Simulation summary

crystal; symmetry; system; functional; enthalpy of solution of O substituting for N [eV]; N-site substitutional solution enthalpy of O at solute saturation [eV]; volume change per O atom substituting for N [Å3]
rhombohedral ZrScN2; No. 166; O at infinite dilution; r2SCAN meta-GGA; -5.55; 0.36; -0.3
hexagonal W3Ti2N6; No. 193; O at infinite dilution; r2SCAN meta-GGA; -2.40; 1.09; 0.6
tetragonal ZrN2; No. 140; O at infinite dilution; r2SCAN meta-GGA; -1.93; 1.66; 0.0
cubic Zr26N27; No. 225; O at infinite dilution; r2SCAN meta-GGA; -2.93; 1.28; -0.2
hexagonal Hf2GeN; No. 194; O at infinite dilution; r2SCAN meta-GGA; -3.02; 2.02; -1.0
anti-rutile dititanium nitride; -; O at infinite dilution; r2SCAN meta-GGA; -5.86; 0.08; -0.3
rhombohedral Zr2Tb4N5; No. 166; O at infinite dilution; r2SCAN meta-GGA; -7.26; -0.33; -2.4
tetragonal Ta2Y5N5; No. 139; O at infinite dilution; r2SCAN meta-GGA; -6.89; 0.05; -3.1
hexagonal Hf3AlN2; No. 194; O at infinite dilution; r2SCAN meta-GGA; -4.59; 0.89; -0.1